Simulation summary

According to DFT-r2SCAN, a Zn atom (bonded to 4 O; 3.60 Å from the defect) at an O vacancy (charge +2; the missing O was bonded to 3 In and 1 Ga; nearest metals Ga at 2.1 Å, In at 2.4 Å, In at 2.4 Å, In at 2.6 Å and In at 3.1 Å) in amorphous InGaZnO4 of low density (5.53 g/cm³) (remark: not checked against measurements; a learned potential made the glass; without the cell's charged background, about 0.2 eV higher per unit of positive charge; with the core hole its sign may differ) has a Zn 1s XPS binding energy shift (initial-state approximation) referenced to the mean of all Zn sites in the defect-free film of 0.11 eV and an initial-state contribution to the Zn 1s binding energy shift, referenced to the same atom with no defect present of 0.18 eV.
According to DFT-r2SCAN, a Zn atom (bonded to 5 O; 3.71 Å from the defect) at an O vacancy (charge 0; the missing O was bonded to 2 Ga and 1 Zn; nearest metals Ga at 1.4 Å, Ga at 1.6 Å, Zn at 1.7 Å, Ga at 3.1 Å and Ga at 3.5 Å) in amorphous In-Ga-Zn oxide (In:Ga:Zn = 1:1:4) (remark: not checked against measurements; a learned potential made the glass; with the core hole its sign may differ) has a Zn 1s XPS binding energy shift (initial-state approximation) referenced to the mean of all Zn sites in the defect-free film of 0.00 eV and an initial-state contribution to the Zn 1s binding energy shift, referenced to the same atom with no defect present of -0.09 eV.